## KPbBi2 in P4/mmm
r²SCAN+rVV10 results
density: 8.76 g/cm³
energy above competing phases: 82 meV/atom
cohesive energy: 2.47 eV/atom
states at Fermi level: 0.45 per eV per atom